First-principles data

We ran r2SCAN on the (1 0 0) face of LaBS3 [P21/m, monoclinic] (15.1 Å thick) and found that its ionization potential is 5.8 eV. We ran PBEsol on the (1 0 0) face of Rb2NiCl5 [I4mm, tetragonal] (7.0 Å thick) and found that its ionization potential is 6.2 eV. When the (1 1 0) face of half-Heusler TiRhSb (8.6 Å thick) is calculated with r2SCAN, the ionization potential is 4.4 eV. When the (0 1 0) face of In2GaAl2As5 [Imm2, orthorhombic] (8.3 Å thick) is calculated with r²SCAN+D4, the ionization potential is 5.3 eV. We ran r2SCAN on the (11-20) surface of Li2HCl [R-3m] (8.3 Å film) and found that its ionization potential is 5.5 eV. When the (010) surface of Pb4SSe3 [C2/m] (4.3 Å film) is calculated with r2SCAN, the ionization potential is 4.9 eV. When the (10-10) face of Zn3Se2Te [P63mc, hexagonal] (10.6 Å thick) is calculated with BEEF-vdW, the ionization potential is 5.4 eV. We ran r2SCAN on the (0 0 1) face of CaBi2O4 [C2/m, monoclinic] (6.1 Å thick) and found that its ionization potential is 5.7 eV. When the (0 1 0) face of GaAlN2 [Pna21, orthorhombic] (15.7 Å thick) is calculated with TASK, the ionization potential is 5.9 eV. We ran LDA on a sheet of InSbTe3 [Pnma] (3 layers) and found that its ionization potential is 5.1 eV. When the (0 1 0) face of SnGeSi [Imma, orthorhombic] (film thickness: 6.3 Å, termination: H) is calculated with LDA, the ionization potential is 4.1 eV. We ran LDA on the (0 0 1) face of SnGeO4 [Pmmm, orthorhombic] (9.8 Å thick) and found that its ionization potential is 6.9 eV.